Computed values

Compound	Case	Method	Remark	Result
the reaction Ir(cod)(Cp)* → Ir(Cp)* + cod* on Ir(111) precovered with 5.6 NH per nm²	1.61 nm² cell, cod: 1,5-cyclooctadiene	rev-vdW-DF2	the layer has a lower arrangement that the search missed; the search may have missed a lower arrangement of the layer; DFT didn't follow the whole path	d<sub>TS</sub>(Ir-C), breaking bond 2.09 Å; magnitude of the TS imaginary frequency with the slab atoms held fixed 102 cm^-1; net adsorbate charge at the transition state from Bader analysis -0.03 e; ZPE(TS) − ZPE(reactant state) -0.07 eV
reaction Ir(cyclo[CCHCHCHCH])* → Ir* + cyclo[CCHCHCHCH]* on Si-terminated IrSi(011) (axes b < a < c) precovered with 15.3 Si per nm²	supercell area of 1.57 nm²	rev-vdW-DF2	the saddle has no imaginary mode on a rigid slab; the layer is metastable	d<sub>TS</sub>(Ir-C), breaking bond 3.02 Å; net adsorbate charge at the transition state from Bader analysis -2.36 e; ZPE(TS) − ZPE(reactant state) -0.04 eV